First-principles data

According to HSE06, Li2LuYTe4 [#166] has a calculated least direct gap of 2.65 eV and a density of 5.80 g/cm³.
According to r2SCAN+U, NiTiSiO5 [#9] has a calculated least direct gap of 3.28 eV.
According to HSE06, Pt3S2Br2 [Immm] has a calculated least direct gap of 1.96 eV.
According to HSE06, ZrNF [#166] has a calculated least direct gap of 3.19 eV.
According to HSE06, PdBrCl [#82] has a calculated least direct gap of 2.12 eV.
According to HSE06, KBeF3 [P212121] has a calculated least direct gap of 9.43 eV.
At the r2SCAN+rVV10 level, Nd(OH)3·2H2O [#62] (remark: 4f levels left out) shows a calculated least direct gap of 5.14 eV.
According to r2SCAN+D4, (SCl2)(POCl3) [#2] has a calculated least direct gap of 2.26 eV.